Simulation summary

Q: What does MS1 give for tetragonal Al$_2$GeSe (I$\bar{4}$2d, no. 122)?
A: The calculated smallest direct gap is 1.824 eV.

Q: What does r2SCAN0 give for trigonal S (P3$_2$21, no. 154) (at 1 GPa)?
A: The calculated smallest direct gap is 4.188 eV.